DFT results

Task: estimate the r2SCAN result for Ga at the Σ5 (310)[001] symmetric tilt grain boundary in fcc Al (substituting for Al 1.8 Å from the boundary plane, one solute atom per 1.01 nm²) (remark: this method missed its lab check).
Answer: E_seg vs. substitutional solute in bulk Al (E_seg < 0: segregation favored) -0.17 eV